First-principles data

Crystal	Space group	System	Theory	Remark	Result
the reaction Al(acac)I* → Al(acac)* + I* on Al/Cu-terminated θ-CuAl2(101)	-	acac: acetylacetonate	RPBE//rev-vdW-DF2	this method puts whole depositions too far uphill	reaction energy (each species adsorbed separately) 0.22 eV
polar o-phase (Pca21) ZrO2 (001) film with 6 layers of metal ions and vacuum on both sides	-	1 Hf_Zr per 1×2 surface cell (53 Å²) in cation layer 1 from the P+ surface, 2 × (OH⁻ on P+, H⁺ on P−) adsorbed per cell, polar axis ∥ [001]	LDA on r2SCAN+rVV10 geometries	not checked against measurements; sensitive to the arrangement of H	change on doping in the vacuum-level step (polarization's positive face minus polarization's negative face) 0.05 eV
gaseous WMe5	-	name: pentamethyltungsten	binary-encounter-Bethe (BEB) theory on G0W0 levels//ωB97X-D3(BJ)	not checked against measurements	total electron-impact ionization cross section at 8 eV 0.175 Å²; total electron-impact ionization cross section at 10 eV 0.610 Å²; total electron-impact ionization cross section at 12 eV 1.82 Å²; total electron-impact ionization cross section at 15 eV 4.77 Å²; total electron-impact ionization cross section at 20 eV 10.5 Å²; total electron-impact ionization cross section at 30 eV 18.0 Å²
(CH3)3CN-precovered Mo(321) (3.0 (CH3)3CN per nm²) with adsorbed Al(CH3)3	-	simulation cell of 1.67 nm² in the surface plane	RPBE//rev-vdW-DF2	the same calculation in rev-vdW-DF2 missed its lab check on clean surfaces; it may split as it lands; an adsorbed state may be short-lived; the layer has a lower arrangement that the search missed; the search may have missed a lower arrangement of the layer; the clean surface's cell may differ in width	change in adsorption energy from the clean surface (positive if weaker) 1.85 eV
single Au adatom on monolayer h-BN under 1.5% of biaxial tension	-	-	rev-vdW-DF2	the same calculation in r2SCAN+rVV10 missed its lab check on metal adatoms	adsorption energy from the free atom (negative if bound) -0.403 eV
a-InZnO (In:Zn = 1:2)	-	In atom (bonded to 6 O; 2.20 Å from the defect) at an O vacancy (charge +2; the missing O was bonded to 2 In and 2 Zn; nearest metals In at 2.2 Å, Zn at 2.2 Å, In at 2.3 Å, Zn at 2.8 Å and Zn at 3.4 Å)	HSE06 on r2SCAN geometries	such values missed their lab check, which had only other elements; a learned potential made the glass	quadrupole coupling C_Q of ¹¹⁵In 177 MHz
amorphous In-Ga-Zn oxide (In:Ga:Zn = 5:1:3)	-	O atom (bonded to 2 In, 1 Ga and 1 Zn; 3.10 Å from the defect) at an O vacancy with one H 3.8 Å away (charge -1; as H on metal; the missing O was bonded to 1 Ga and 2 Zn; the metals nearest to the vacant site are In at 1.6 Å, In at 1.8 Å, Zn at 1.9 Å, Zn at 3.5 Å and In at 3.6 Å)	HSE06 on r2SCAN geometries	such values missed their lab check; a learned potential made the glass; it may ionize in a larger cell; metals trap two of the electrons, and in HSE06 such forms are almost never as stable as charge +1	quadrupole coupling C_Q of ¹⁷O 1.98 MHz
baddeleyite-type HfO2	-	fluorine-niobium pair (F_i–Nb_Hf), charge +1, spin 1/2, about C1 symmetry, nucleus: Nb with 7 O at 1.90 to 2.28 Å, part of the defect, 3.88 Å from the atom with the most spin	hybrid DFT (HSE06)	transition-metal guests' couplings missed their lab check	isotropic ⁹³Nb hyperfine coupling a 0.64 MHz; axial ⁹³Nb hyperfine coupling b (A∥ = a + 2b) 0.33 MHz
hexagonal La2O3	-	chromium incorporated on the lanthanum sublattice, charge -1, spin 2, about C1 symmetry, nucleus: La with 7 O at 2.34 to 2.80 Å, 4.03 Å from the atom with the most spin	PBEsol on HSE06 geometries	-	net spin on the atom (in its Voronoi cell) 0.009 electrons
a-SiO2 terminated by OH at an areal density of 4.1 nm⁻²	-	band of the Si-O stretch of OH bonded to Si (the lower in wavenumber of 2 such; one mode per cell) at the reacting site after the step O-H* + SiMe3(NMe2) → O-SiMe2(NMe2)* + CH4, lateral cell size 1.5 nm²	DFT (PBEsol)	not checked against measurements; one small patch, and a learned potential made the glass; the product may have lower forms; rough, from few k-points	infrared intensity (per cell, summed over both in-plane directions) 160 km/mol
gaseous BH(OMe)2	-	name: dimethoxyborane	G0W0@ωB97X-D3(BJ)//ωB97X-D3(BJ)	not checked against measurements	binding energy of occupied level 12 (counted from the highest, with levels of like energy grouped) 23.0 eV; binding energy of occupied level 13 (counted from the highest, with levels of like energy grouped) 31.4 eV; binding energy of occupied level 14 (counted from the highest, with levels of like energy grouped) 32.3 eV
amorphous InGaZnO_x (In/Ga/Zn molar ratio 1/2/1)	-	O atom (bonded to 2 Ga and 1 Zn; 2.60 Å from the defect) at interstitial H (charge -1; as H on metal; nearest metals Ga at 1.5 Å, Zn at 2.3 Å, Ga at 3.1 Å, Ga at 3.2 Å and Ga at 3.2 Å)	LAK on r2SCAN geometries	such values missed their lab check; a learned potential made the glass; usually not the lowest form at this charge	quadrupole coupling C_Q of ¹⁷O 4.23 MHz
process e⁻ + GeH3(hmds)(g) → GeH3(g) + hmds⁺(g, rearranged) + 2 e⁻	-	hmds: bis(trimethylsilyl)amido	r2SCAN-D4//ωB97X-D3(BJ)	not checked against measurements	thermochemical threshold energy at 0 K 9.26 eV
surface reaction Ir(hfac)(CO)2* -> Ir(hfac)(CO)* + CO* over the (211) facet of Ir precovered with 4.4 Al per nm²	-	1.82 nm² cell, hfac: hexafluoroacetylacetonate	harmonic transition-state theory on rev-vdW-DF2	this method missed its lab check on clean surfaces' barriers; it may split as it lands; may be too fast, as any rise to the separated fragments isn't counted	log10 of the forward rate constant in s⁻¹ (200 °C) 9.8; log10 of the forward rate constant in s⁻¹ (300 °C) 10.4; log10 of the forward rate constant in s⁻¹ (400 °C) 10.8
cubic HfC	Fm-3m	Sn impurity, chemical potentials bounded by the elemental phases or spontaneous vacancy formation, competing compounds not considered	optB86b-vdW on r2SCAN geometries	not checked against measurements	equilibrium activation energy of diffusion as an interstitial, from its most stable site (Hf-rich) 8.31 eV; equilibrium activation energy of diffusion as an interstitial, from its most stable site (C-rich) 9.55 eV
tetragonal IrO2	P42/mnm	Cl bound to the Ir vacancy, Cl neighboring 4 O, incl. Ir vacancy formation, μ_Cl from HCl with H2 as product, μ_Ir from pure Ir	RPBE on rescaled r2SCAN geometries	not checked against measurements	solution energy (without zero-point energy) 6.11 eV; solution energy (with zero-point energy from r2SCAN) 6.11 eV
interstitial molecular O2 in amorphous indium gallium oxide (In:Ga = 1:5)	-	located by a void, where at net charge 0 it sits as triplet molecular O2, one end forming a 2.55 Å In–O bond and the other O free of metal bonds	DFT (r2SCAN)	a learned potential made the glass; not checked against measurements, and a related check on crystals missed; one site in one model; includes a lasting rearrangement of the glass	effective correlation energy U 0.50 eV
CH3OH* decomposition into CH3* and OH* on the Rh(211) surface carrying 1.7 acac groups per nm²	-	1.78 nm² cell, acac: acetylacetonate	RPBE//rev-vdW-DF2	-	activation barrier from the adsorbed reactant 1.79 eV; reverse activation barrier from the separately adsorbed products 2.29 eV; energy of the transition state relative to the gas-phase reactant 1.42 eV
zircon-type HfSiO4	-	vacancy-fluorine pair (V_Si–F_O), charge state -3	DFT (r2SCAN)	-	Bader charge of O (one atom 3.2 Å from the defect's centre) -1.50 e; Bader charge of Hf (one atom 3.2 Å from the defect's centre) 2.68 e; Bader charge of Si (one atom 3.3 Å from the defect's centre) 3.19 e; Bader charge of O (mean over 2 atoms 3.6 Å from the defect's centre) -1.49 e; Bader charge of Hf (mean over 3 atoms 3.9 Å from the defect's centre) 2.66 e; Bader charge of O (one atom 4.2 Å from the defect's centre) -1.49 e
c-In2O3	-	arsenic incorporated on the oxygen sublattice, charge +2, spin 1/2, about C1 symmetry, nucleus: As with 1 O at 1.79 Å and 3 In at 2.43 to 2.76 Å, part of the defect and with the most spin	DD-PBE0 on HSE06 geometries	this charge is never the stable one	quadrupole coupling eQVzz/h of ⁷⁵As -304 MHz; net spin on the atom (in its Voronoi cell) 0.593 electrons
rhombohedral ZnInGaO4	R3m	lead incorporated on the gallium sublattice, modeled as ordered, q = +1 defects at 1E20/cm³, no phonon scattering by electrons or holes	PBEsol (partly with r2SCAN force constants) + T-matrix and Boltzmann transport	the same calculation in r2SCAN missed its lab check on dopants that give free carriers; the defect's scattering is probably a little low; the real, disordered material conducts heat much less well	mean phonon-defect scattering rate (0.5 THz) 0.037 ns⁻¹; mean phonon-defect scattering rate (1 THz) 0.79 ns⁻¹; mean phonon-defect scattering rate (1.5 THz) 7.6 ns⁻¹; mean phonon-defect scattering rate (2 THz) 59 ns⁻¹; mean phonon-defect scattering rate (3 THz) 63 ns⁻¹; mean phonon-defect scattering rate (4 THz) 37 ns⁻¹
hydroxylated α-Al2O3(1-102), with 4.1 terminal OH and 4.1 bridging OH per nm²	-	band of the rock of CH3 bonded to Si (the highest in wavenumber of 3 such; 3 modes per cell) at the reacting site after the step O-H* + SiMe3(NMe2) → O-SiMe3* + HNMe2, 1.2 nm² cell	r2SCAN+rVV10	not checked against measurements; the product may have lower forms	infrared intensity (per cell, field normal to the surface) 21 km/mol
ZB InP	-	iron incorporated on the indium sublattice, charge -1, spin 2, about D2d symmetry, nucleus: P with 4 In at 2.56 to 2.57 Å, 6.42 Å from the atom with the most spin, mean of 4 alike	PBEsol on HSE06 geometries	a mean over unlike nuclei or directions; another electronic state than HSE06's	net spin on the atom (in its Voronoi cell) 0.010 electrons
the transition state of the gas-phase abstraction Rh(EtCp)(chd) + F → Rh(cyclo[C(CHCH3)CHCHCHCH])(chd) + HF	-	doublet path; chd: 1,3-cyclohexadiene	ωB97X-D3(BJ)	-	magnitude of the imaginary frequency 1430 cm-1; Rh-F distance (additional bond between the two reactants) 2.60 Å; Rh-F Mayer bond order (additional bond between the two reactants) 0.20; total Hirshfeld charge on the first reactant's atoms 0.30 e; net spin population on the first reactant's atoms 0.89